| compound | symmetry | case | functional | result |
|---|---|---|---|---|
| CuPdYMg | F-43m | - | PET-OMAD-S (machine-learned potential) | formation energy -0.48 eV/atom |
| Sc2GeS4 | R-3m | - | HSE06+D3(BJ) | calculated band gap 0.00 eV |
| ScInN2 | R3m | -1.5% biaxial strain in the (0001) plane, other dimensions held | DFT-r2SCAN | lowest optical phonon at the zone centre (negative if imaginary) 101.3 cm⁻¹ |
| NaScTe2 | P-3m1 | - | DFT (LDA) | volume 26.9 Å³/atom |